With HSE06, we obtain for NaAgAlF6 (space group P4_2nm) a max. abs. magnetic moment per Ag atom (within atomic spheres) of 0.67 μ_B.
With r2SCAN+rVV10, we obtain for Ta2NiTe7 (space group C2/m) a N(EF) of 0.14 per eV per atom.
Calculations on Ni4FeS4 (space group I-42m) with HSE06 yield a calculated energy gap of 0.0 eV.
With r2SCAN shifted to the HSE06 gap, we obtain for BaLa2BeO5 (space group P2_1/c) a b-axis refractive index at 589 nm of 2.04, a n (λ = 589 nm, E at 14° to c) of 2.06 and a principal refractive index at 589 nm (15° from a) of 2.08.